Relaxed structures from a DFT study of As on B's site next to Si on B's site in BAs (F-43m)

They can include metastable forms and reference structures, such as a clean host or a free molecule. Learned potentials proposed many of the starting structures, and made any amorphous part.

A periodic cell (As129B126Si, charge +1), relaxed in DD-r2SCAN (10.7% exact exchange):
256
Lattice="-9.5469 9.5469 9.5469 9.5469 -9.5469 9.5469 9.5469 9.5469 -9.5469" pbc="T T T"
B 9.54 9.552 -9.542
As 8.348 8.354 -8.35
B 7.159 9.543 -7.159
B 9.532 7.163 -7.144
As 8.347 5.97 -5.959
As 13.123 5.965 -5.962
As 10.742 8.35 -5.964
As 5.965 8.351 -5.966
As 8.366 10.723 -5.969
As 6.001 13.067 -5.998
B 9.551 4.781 -4.772
B 14.314 4.777 -4.77
B 7.156 7.161 -4.769
B 4.773 9.541 -4.773
B 7.181 11.904 -4.774
B 4.824 14.228 -4.796
As 8.362 3.594 -3.582
As 13.125 3.58 -3.579
As 5.964 5.969 -3.58
As 10.743 5.969 -3.58
As 8.355 8.35 -3.581
As 5.971 10.728 -3.581
As 3.585 13.101 -3.574
B 4.772 2.399 -2.387
B 9.558 2.401 -2.392
B 14.317 2.386 -2.387
B 7.16 4.777 -2.389
B 11.936 4.776 -2.388
B 4.766 7.159 -2.393
B 9.547 7.159 -2.388
B 2.386 9.541 -2.386
B 7.16 9.54 -2.388
B 4.78 11.916 -2.379
B 2.363 14.229 -2.335
As 3.577 1.228 -1.164
As 8.377 1.218 -1.189
As 5.966 3.588 -1.192
As 10.745 3.584 -1.197
As 3.579 5.969 -1.195
As 8.35 5.968 -1.198
As 1.193 8.351 -1.193
As 5.952 8.35 -1.206
As 3.577 10.728 -1.188
As 8.355 10.734 -1.199
As 1.161 13.067 -1.158
As 5.975 13.104 -1.184
As 3.455 15.333 -1.008
B 4.769 0.032 0.038
B 9.553 0 0.002
B 2.381 2.411 0.017
B 7.16 2.394 0.001
B 11.931 2.373 -0.015
B 16.702 2.385 0
B 0 4.781 0
B 4.77 4.777 0.001
B 9.545 4.772 -0.005
B 2.389 7.161 -0.003
B 7.134 7.158 -0.025
B 0 9.543 0
B 4.771 9.54 0.001
B 9.542 9.546 -0.01
B 2.385 11.904 0.022
B 7.166 11.921 0.007
B -0.011 14.313 0.011
B 2.356 16.7 0.045
B 4.79 14.255 0.064
As 8.309 8.355 1.15
As 3.582 -1.196 1.204
As 8.382 -1.194 1.223
As 1.194 1.196 1.195
As 5.97 1.218 1.218
As 10.744 1.191 1.194
As 15.513 1.179 1.183
As -1.187 3.575 1.186
As 3.577 3.594 1.203
As 8.354 3.584 1.195
As 13.129 3.554 1.167
As 1.2 5.97 1.189
As 5.961 5.968 1.191
As 10.735 5.97 1.182
As -1.191 8.354 1.189
As 3.578 8.35 1.196
As 1.19 10.723 1.207
As 5.96 10.734 1.196
As -1.202 13.122 1.201
As 3.577 13.084 1.236
As 1.166 15.506 1.224
B 9.478 7.16 2.319
B 4.774 -2.39 2.395
B 9.563 -2.389 2.404
B 14.316 -2.385 2.389
B 2.385 0.001 2.389
B 7.161 0 2.394
B 11.933 -0.004 2.387
B 0.002 2.384 2.388
B 4.767 2.401 2.4
B 9.544 2.382 2.385
B 14.32 2.36 2.369
B 11.927 4.736 2.352
B -2.377 4.766 2.377
B 2.387 4.781 2.392
B 7.154 4.772 2.386
B 0.014 7.163 2.373
B 4.771 7.159 2.388
B 2.387 9.538 2.396
B 7.149 9.546 2.383
B -2.383 9.552 2.381
B 0 11.931 2.39
B 4.773 11.908 2.414
B -2.388 14.328 2.388
B 2.384 14.313 2.399
As 10.589 8.467 3.431
As 8.353 -3.576 3.585
As 13.125 -3.577 3.58
As 5.966 -1.193 3.584
As 10.747 -1.195 3.588
As 3.58 1.193 3.582
As 8.353 1.191 3.585
As 13.128 1.184 3.578
As 1.2 3.576 3.579
As 5.962 3.584 3.587
As 10.741 3.568 3.582
As -1.164 5.959 3.554
As 3.579 5.969 3.584
As 8.341 5.97 3.576
As 1.195 8.35 3.583
As -3.567 8.357 3.58
As 5.962 8.353 3.581
As -1.193 10.743 3.583
As 3.578 10.726 3.595
As 8.321 10.768 3.577
As 1.19 13.123 3.588
As 5.955 13.131 3.586
B -2.344 7.153 4.744
Si 11.887 7.155 4.728
B 9.539 -4.763 4.775
B 14.32 -4.767 4.771
B 2.387 -2.387 4.775
B 7.157 -2.385 4.775
B 11.935 -2.387 4.776
B 0.008 -0.009 4.775
B 4.768 -0.004 4.774
B 9.546 -0.004 4.774
B 2.389 2.383 4.774
B 7.144 2.373 4.772
B 11.933 2.374 4.774
B 9.511 4.736 4.768
B 0.011 4.766 4.772
B 4.771 4.776 4.777
B 2.387 7.16 4.775
B 7.153 7.159 4.775
B 0.001 9.548 4.773
B 4.771 9.541 4.781
B 9.5 9.592 4.78
B 2.386 11.93 4.777
B -2.371 11.958 4.769
As -3.396 5.786 5.843
As 13.124 -5.954 5.965
As 8.324 -5.935 5.968
As 5.956 -3.571 5.968
As 10.739 -3.577 5.966
As 3.579 -1.196 5.967
As 8.351 -1.195 5.967
As 13.124 -1.197 5.965
As 1.207 1.179 5.966
As 5.958 1.186 5.967
As 10.737 1.184 5.969
As -1.152 3.537 5.965
As 3.58 3.58 5.966
As 8.326 3.554 5.97
As 1.197 5.965 5.964
As 5.962 5.967 5.969
As -1.184 8.351 5.97
As 3.579 8.351 5.967
As 8.341 8.356 5.967
As 1.194 10.74 5.968
As 5.962 10.741 5.968
As -3.552 10.775 5.965
As 10.632 5.84 6.098
As -4.855 7.212 7.08
B 9.494 -7.104 7.166
B 7.143 -4.754 7.159
B 11.93 -4.767 7.161
B 4.768 -2.383 7.159
B 9.548 -2.385 7.157
B 2.393 -0.006 7.16
B 7.153 -0.006 7.158
B 0.026 2.361 7.161
B 4.772 2.386 7.158
B 9.528 2.36 7.161
B -2.324 4.708 7.178
B 2.389 4.777 7.155
B 7.152 4.772 7.161
B 0.007 7.157 7.162
B 4.771 7.164 7.157
B 9.51 7.167 7.2
B 2.386 9.543 7.156
B -2.35 9.579 7.157
B 7.155 9.55 7.164
As 5.965 -5.967 8.349
As 3.58 -3.58 8.35
As 8.356 -3.576 8.347
As 1.193 -1.194 8.35
As 3.58 1.195 8.35
As 1.198 3.584 8.343
As 3.58 5.976 8.344
As 3.579 10.732 8.346
As 8.346 -8.346 8.353
As 10.732 -5.953 8.355
As 5.964 -1.195 8.35
As 8.342 1.179 8.354
As 5.961 3.58 8.353
As -1.177 5.959 8.359
As 8.327 5.964 8.379
As -8.355 8.357 8.368
As 1.196 8.354 8.354
As 5.962 8.352 8.352
As -3.428 8.477 8.507
B 4.773 -4.775 9.54
B 2.387 -2.388 9.541
B 7.172 -2.382 9.533
B 4.776 0.003 9.543
B 2.391 2.405 9.529
B 7.159 2.385 9.543
B 4.771 4.793 9.531
B 2.387 7.162 9.545
B 4.77 9.541 9.541
B 0.008 4.77 9.551
B -2.342 7.145 9.593
B 7.145 7.165 9.56
As 5.991 -3.583 10.715
As 3.579 -1.191 10.729
As 1.188 1.221 10.709
As 5.965 1.201 10.734
As -1.195 3.582 10.74
As 3.579 3.612 10.712
As 1.197 5.971 10.741
As 5.959 5.971 10.744
As 3.579 8.352 10.739
As -3.576 5.959 10.758
B 4.812 -2.38 11.898
B 2.392 0.045 11.888
B -0.002 2.395 11.933
B 4.778 2.443 11.882
B -2.384 4.77 11.943
B 2.387 4.784 11.927
As 3.71 -3.706 13.02
As 3.588 1.272 13.064
As 1.187 3.599 13.122
As 5.967 3.594 13.12
B 4.838 0.129 14.23
B -2.406 2.405 14.326
B 2.378 2.416 14.313
As 3.292 -0.643 15.227
As 1.129 1.272 15.523
B 2.295 0.129 16.773

A periodic cell (As129B126Si, net moment 1 μB), relaxed in DD-r2SCAN (10.7% exact exchange):
256
Lattice="-9.5469 9.5469 9.5469 9.5469 -9.5469 9.5469 9.5469 9.5469 -9.5469" pbc="T T T"
As 8.323 8.326 -8.323
B 7.149 9.534 -7.149
As 5.958 8.357 -5.959
As 10.733 8.352 -5.965
As 8.349 10.737 -5.963
As 5.967 13.125 -5.968
B 4.774 4.778 -4.774
B 9.544 4.762 -4.764
B 14.313 4.777 -4.773
B 7.161 7.161 -4.776
B 11.929 7.162 -4.773
B 4.766 9.541 -4.767
B 4.773 14.314 -4.773
As 3.577 3.591 -3.578
As 8.356 3.578 -3.573
As 13.118 3.583 -3.581
As 5.969 5.972 -3.581
As 10.737 5.967 -3.58
As 3.577 8.357 -3.577
As 8.354 8.353 -3.582
As 5.969 10.733 -3.582
As 3.588 13.103 -3.588
B 4.814 2.428 -2.386
B 9.545 2.386 -2.382
B 14.31 2.394 -2.389
B 2.385 4.787 -2.385
B 7.177 4.792 -2.387
B 11.928 4.778 -2.386
B 4.775 7.166 -2.389
B 9.551 7.166 -2.388
B 2.384 9.544 -2.385
B 7.165 9.545 -2.389
B 4.781 11.919 -2.388
B 2.395 14.285 -2.396
As 17.693 1.397 -1.37
As 1.301 17.284 -1.301
As 8.354 1.195 -1.192
As 13.125 1.195 -1.193
As 1.191 3.595 -1.191
As 5.995 3.615 -1.189
As 10.739 3.581 -1.193
As 3.585 5.979 -1.192
As 8.364 5.978 -1.193
As 1.192 8.356 -1.193
As 5.97 8.356 -1.195
As 3.579 10.734 -1.195
As 1.193 13.111 -1.193
As 5.994 13.093 -1.195
As 3.647 15.426 -1.189
As 3.702 1.331 -1.058
B 4.812 -0.001 0.039
B 14.319 0.003 0
B 7.166 2.392 0.002
B 11.932 2.386 -0.004
B 16.646 2.442 0.013
B -0.003 4.786 0.003
B 4.806 4.819 0.004
B 9.548 4.776 -0.001
B 2.386 7.166 0.001
B 7.173 7.174 -0.001
B 0 9.545 -0.001
B 4.771 9.544 -0.004
B 2.387 11.923 0
B 7.175 11.915 -0.002
B -0.007 14.293 0.006
B 4.822 14.262 0.004
B 2.457 2.512 0.073
B 2.474 16.507 0.084
As 8.354 -1.187 1.188
As 5.991 1.2 1.222
As 10.741 1.185 1.183
As 15.51 1.19 1.198
As -1.199 3.594 1.198
As 8.359 3.581 1.194
As 13.124 3.579 1.188
As 3.634 3.673 1.236
As 1.193 5.978 1.199
As 5.988 5.992 1.196
As 10.739 5.967 1.193
As -1.192 8.357 1.191
As 3.579 8.356 1.194
As 8.359 8.36 1.192
As 1.189 10.735 1.193
As 5.962 10.735 1.186
As -1.201 13.11 1.201
As 3.583 13.108 1.196
As 1.187 15.446 1.25
As 1.369 1.396 1.4
B 9.547 -2.372 2.373
B 14.322 -2.386 2.385
B 2.423 0.001 2.439
B 7.173 -0.001 2.399
B 11.935 -0.002 2.382
B -0.013 2.442 2.447
B 4.789 2.403 2.402
B 9.548 2.368 2.371
B 14.318 2.386 2.385
B -2.391 4.782 2.391
B 2.392 4.813 2.414
B 7.164 4.777 2.385
B 11.931 4.762 2.377
B -0.003 7.166 2.39
B 4.776 7.168 2.39
B 9.546 7.16 2.386
B -2.381 9.545 2.38
B 2.38 9.545 2.384
B 7.147 9.546 2.374
B -0.003 11.923 2.393
B 4.769 11.924 2.384
B -2.388 14.318 2.388
B 2.386 14.276 2.42
B -0.011 16.693 2.397
As 8.35 -3.555 3.559
As 13.127 -3.575 3.577
As 5.966 -1.192 3.581
As 10.741 -1.191 3.576
As 3.612 1.2 3.611
As 8.361 1.188 3.584
As 13.128 1.186 3.577
As 10.741 3.546 3.553
As 1.195 3.623 3.618
As 5.978 3.588 3.593
As -1.194 5.973 3.585
As 3.583 5.99 3.6
As 8.357 5.96 3.576
As 13.124 5.953 3.569
As -3.567 8.355 3.566
As 1.191 8.357 3.585
As 5.965 8.355 3.58
As -1.196 10.736 3.584
As 3.568 10.736 3.574
As 8.324 10.747 3.555
As -3.582 13.127 3.582
As 1.189 13.102 3.602
As 5.954 13.134 3.568
As -1.19 15.503 3.589
As 3.572 15.509 3.583
B 9.542 -4.728 4.74
B 9.542 4.715 4.725
B -4.749 9.548 4.749
B 9.507 9.546 4.735
B 7.156 -2.379 4.771
B 11.935 -2.381 4.771
B 0 0.003 4.775
B 4.789 -0.001 4.792
B 9.551 -0.003 4.775
B -2.386 2.386 4.775
B 2.389 2.394 4.784
B 7.162 2.377 4.777
B 11.935 2.372 4.765
B -0.001 4.8 4.799
B 4.772 4.777 4.78
B 11.927 7.137 4.755
B -2.387 7.162 4.776
B 2.385 7.173 4.787
B 7.158 7.153 4.773
B -0.003 9.547 4.778
B 4.754 9.546 4.757
B -2.387 11.936 4.776
B 2.382 11.92 4.784
As 8.31 -5.874 5.913
As 10.735 5.879 5.899
As -5.91 8.313 5.91
As 5.935 10.747 5.934
As 5.946 -3.557 5.963
As 10.739 -3.568 5.962
As 3.573 -1.187 5.968
As 8.352 -1.191 5.967
As 1.193 1.195 5.968
As 5.972 1.189 5.978
As 10.742 1.187 5.967
As -1.188 3.579 5.97
As 3.58 3.583 5.975
As 8.35 3.561 5.964
As -3.569 5.952 5.969
As 1.193 5.982 5.983
As 5.964 5.962 5.975
As 8.349 8.343 5.971
As -1.195 8.354 5.97
As 3.578 8.36 5.973
As -3.576 10.742 5.968
As 1.191 10.735 5.976
B 9.473 -7.035 7.09
B 9.462 6.96 7.072
B 7.107 9.548 7.124
B 7.132 -4.734 7.155
B 4.759 -2.374 7.161
B 9.545 -2.381 7.16
B 2.381 0.001 7.161
B 7.162 -0.002 7.167
B 0.003 2.386 7.161
B 4.762 2.373 7.164
B 9.546 2.376 7.16
B 7.127 4.729 7.16
B -2.378 4.762 7.162
B 2.386 4.778 7.165
B -4.756 7.137 7.166
B -0.001 7.167 7.169
B 4.773 7.162 7.164
B -2.386 9.549 7.162
B 2.385 9.548 7.166
Si -7.322 9.601 7.321
As 5.928 -5.924 8.351
As 3.564 -3.565 8.353
As 8.348 -3.569 8.353
As 1.192 -1.19 8.354
As 5.962 -1.19 8.356
As -1.184 1.185 8.352
As 3.571 1.188 8.355
As 8.353 1.188 8.357
As 1.193 3.581 8.354
As 5.945 3.555 8.357
As 8.296 5.899 8.36
As -1.194 5.967 8.354
As 3.58 5.967 8.356
As -3.576 8.354 8.354
As 1.193 8.357 8.355
As 5.965 8.352 8.361
As -9.144 9.764 9.143
B 4.747 -4.747 9.548
B 2.378 -2.379 9.548
B 7.156 -2.381 9.549
B 0.005 0 9.547
B 4.768 0 9.549
B 2.382 2.386 9.548
B 7.153 2.376 9.549
B 0 4.776 9.545
B 4.763 4.762 9.549
B -2.386 7.16 9.548
B 2.387 7.166 9.542
B 0 9.547 9.541
B 7.149 7.146 9.557
As 5.961 -3.574 10.74
As 3.576 -1.193 10.741
As 1.191 1.195 10.739
As 5.962 1.189 10.743
As -1.194 3.581 10.735
As 3.573 3.578 10.738
As -3.577 5.96 10.736
As 1.193 5.978 10.73
As 5.958 5.956 10.737
As -5.972 8.343 10.745
As 3.581 8.353 10.739
B 4.77 -2.385 11.934
B 2.384 0.003 11.932
B -0.003 2.392 11.927
B 4.77 2.389 11.933
B -2.386 4.777 11.93
B 2.387 4.792 11.917
B -4.774 7.153 11.936
As 1.192 -1.193 13.123
As 3.578 1.195 13.123
As 1.188 3.615 13.098
B -2.403 2.403 14.304
B 2.385 2.428 14.279
As 1.057 1.331 15.392

A periodic cell (As129B126Si, charge -1), relaxed in DD-r2SCAN (10.7% exact exchange):
256
Lattice="-9.5469 9.5469 9.5469 9.5469 -9.5469 9.5469 9.5469 9.5469 -9.5469" pbc="T T T"
As 5.945 8.346 -5.944
As 10.613 8.199 -5.834
B 7.146 7.144 -4.76
B 4.761 9.546 -4.763
B 11.937 7.112 -4.721
B 9.511 9.542 -4.737
As 5.955 5.959 -3.57
As 8.327 8.347 -3.557
As 5.967 10.739 -3.58
As 10.737 5.928 -3.546
B 4.773 2.388 -2.385
B 9.547 2.372 -2.373
B 14.318 2.387 -2.389
B 7.163 4.768 -2.384
B 11.932 4.751 -2.366
B 4.768 7.168 -2.386
B 9.545 7.154 -2.38
B 7.148 9.547 -2.374
B 4.775 11.925 -2.389
As 3.568 1.198 -1.198
As 8.354 1.187 -1.187
As 13.129 1.194 -1.191
As 5.972 3.587 -1.19
As 10.74 3.566 -1.18
As 3.584 5.982 -1.197
As 8.354 5.966 -1.187
As 13.118 5.97 -1.189
As 5.963 8.357 -1.186
As 10.739 8.353 -1.192
As 3.579 10.737 -1.194
As 5.985 13.103 -1.194
As 3.628 15.426 -1.233
B 2.47 2.574 -0.1
B 2.453 16.585 -0.066
B 9.547 0.002 0.008
B 7.16 2.386 0
B 11.935 2.38 0.008
B 16.685 2.403 -0.03
B 4.838 4.843 -0.008
B 9.547 4.77 0.004
B 2.387 7.167 -0.001
B 7.18 7.183 0.004
B 11.927 7.163 0
B 0 9.547 0.001
B 4.771 9.548 0.004
B 2.386 11.928 -0.001
B -0.001 14.31 0
B 4.804 14.277 -0.003
As 0.444 -0.066 0.445
As 8.354 -1.194 1.192
As 13.127 -1.195 1.193
As 5.969 1.192 1.194
As 10.74 1.191 1.196
As 15.52 1.192 1.182
As 8.353 3.58 1.195
As 13.129 3.58 1.192
As 3.657 3.677 1.178
As 1.193 5.979 1.194
As 6.001 6.006 1.195
As 10.74 5.965 1.194
As 3.579 8.358 1.195
As 8.367 8.365 1.195
As 1.19 10.737 1.191
As 5.97 10.737 1.195
As 3.584 13.115 1.193
As 1.196 15.499 1.197
As 1.519 1.954 1.52
Si 2.206 -0.092 2.206
B 7.161 -0.002 2.386
B 11.934 -0.002 2.383
B 16.669 -0.012 2.409
B 4.79 2.408 2.382
B 9.546 2.381 2.382
B 14.324 2.382 2.38
B 2.397 4.813 2.398
B 7.17 4.786 2.387
B 11.934 4.768 2.383
B -0.002 7.167 2.388
B 4.784 7.177 2.389
B 9.551 7.162 2.387
B 2.38 9.549 2.381
B 7.166 9.55 2.389
B -0.002 11.928 2.387
B 4.774 11.927 2.387
B 2.387 14.305 2.388
B -0.101 2.574 2.471
B -0.067 16.585 2.454
As 5.974 -1.194 3.584
As 10.739 -1.189 3.572
As -1.199 1.198 3.569
As 3.633 1.219 3.634
As 8.352 1.193 3.579
As 13.129 1.188 3.572
As 5.976 3.592 3.577
As 10.74 3.568 3.569
As -1.198 5.982 3.585
As 3.587 5.994 3.588
As 8.359 5.969 3.579
As 13.127 5.964 3.574
As 1.194 8.358 3.58
As 5.969 8.363 3.582
As 10.74 8.352 3.581
As -1.195 10.737 3.58
As 3.57 10.736 3.571
As 1.192 13.115 3.585
As 5.969 13.12 3.579
As -1.234 15.426 3.628
As 3.581 15.501 3.582
As 1.177 3.677 3.658
B 9.543 -4.759 4.76
B 7.162 -2.389 4.771
B 11.93 -2.375 4.764
B 4.805 0.003 4.806
B 9.545 0 4.77
B -2.386 2.388 4.774
B 2.381 2.408 4.79
B 7.161 2.387 4.774
B 11.934 2.373 4.76
B -0.009 4.843 4.839
B 4.772 4.78 4.773
B 9.548 4.753 4.754
B 14.321 4.767 4.766
B -2.387 7.168 4.769
B 2.388 7.177 4.785
B 7.162 7.163 4.773
B 11.936 7.153 4.766
B -4.764 9.546 4.762
B 0.003 9.548 4.772
B 9.545 9.544 4.775
B 4.756 9.555 4.757
B -2.39 11.925 4.776
B 2.386 11.927 4.774
B 7.157 11.934 4.772
B -0.004 14.277 4.805
B 4.774 14.313 4.775
As 10.738 -3.559 5.948
As 13.13 3.558 5.948
As 10.741 5.934 5.939
As -5.945 8.346 5.946
As 5.945 10.737 5.946
As 8.354 -5.953 5.952
As 13.117 -5.966 5.969
As 5.965 -3.58 5.966
As 3.583 -1.194 5.974
As 8.353 -1.191 5.966
As 13.119 -1.189 5.969
As 1.194 1.192 5.97
As 5.985 1.191 5.985
As 10.739 1.19 5.963
As -1.191 3.587 5.973
As 3.576 3.592 5.977
As 8.354 3.575 5.964
As -3.571 5.959 5.956
As 1.194 6.006 6.001
As 5.967 5.969 5.968
As -1.187 8.357 5.964
As 3.581 8.363 5.97
As 8.345 8.359 5.967
As -3.581 10.739 5.968
As 1.194 10.737 5.971
As -1.195 13.103 5.986
As 3.578 13.12 5.97
B 11.927 -4.739 7.134
B 11.939 4.737 7.134
B -4.761 7.144 7.147
B 9.538 7.118 7.117
B -2.375 9.547 7.149
B 7.128 9.572 7.129
B 7.157 -4.771 7.158
B 4.77 -2.389 7.163
B 9.545 -2.38 7.156
B 2.385 -0.002 7.162
B 7.17 0.002 7.171
B 11.928 0 7.162
B 0 2.386 7.161
B 4.773 2.387 7.161
B 9.546 2.382 7.158
B -2.385 4.768 7.164
B 2.386 4.786 7.171
B 7.157 4.768 7.158
B 0.003 7.183 7.181
B 4.773 7.163 7.163
B 2.388 9.55 7.167
As 10.88 8.18 8.209
As 10.725 -5.921 8.299
As 8.348 -3.569 8.349
As 10.741 3.57 8.349
As -3.558 8.347 8.327
As 5.967 8.359 8.346
As 8.286 10.78 8.287
As 5.951 -5.953 8.354
As 5.965 -1.191 8.354
As 10.738 -1.191 8.353
As -1.188 1.187 8.355
As 3.578 1.193 8.353
As 8.357 1.19 8.358
As 1.194 3.58 8.353
As 5.963 3.575 8.355
As -1.188 5.966 8.355
As 3.578 5.97 8.36
As 8.35 5.956 8.351
As 1.194 8.365 8.368
B 4.759 -4.759 9.544
B 9.541 -4.757 9.542
B 7.155 -2.38 9.546
B 0.007 0.002 9.548
B 4.769 0 9.546
B -2.374 2.372 9.548
B 2.381 2.381 9.547
B 7.157 2.382 9.546
B 0.003 4.77 9.548
B 4.753 4.753 9.549
B 7.116 7.118 9.538
B -2.38 7.154 9.545
B -4.738 9.542 9.512
B 4.774 9.544 9.546
B 2.387 7.162 9.552
As -5.834 8.199 10.614
As 8.298 -5.921 10.726
As 5.947 -3.559 10.739
As 3.572 -1.189 10.74
As 8.353 -1.191 10.739
As 1.195 1.191 10.741
As 5.962 1.19 10.74
As -1.181 3.566 10.741
As 3.568 3.568 10.741
As 8.349 3.57 10.741
As -3.547 5.928 10.738
As 5.938 5.934 10.741
As 1.193 5.966 10.741
As 8.208 8.18 10.881
B 7.133 -4.739 11.928
B 4.763 -2.375 11.931
B 2.382 -0.002 11.935
B 7.161 0 11.929
B 0.007 2.38 11.936
B 4.759 2.373 11.935
B 7.133 4.737 11.94
B -2.367 4.751 11.933
B 2.382 4.768 11.935
B -4.722 7.112 11.937
B -0.001 7.163 11.928
B 4.765 7.153 11.936
As 5.968 -5.966 13.118
As 5.968 -1.189 13.12
As -1.192 1.194 13.13
As 3.572 1.188 13.129
As 1.191 3.58 13.129
As 5.947 3.558 13.131
As -1.19 5.97 13.118
As 3.573 5.964 13.128
B 2.379 2.382 14.325
B 4.765 4.767 14.322
As 1.181 1.192 15.521
B 2.408 -0.012 16.67
B -0.031 2.403 16.686
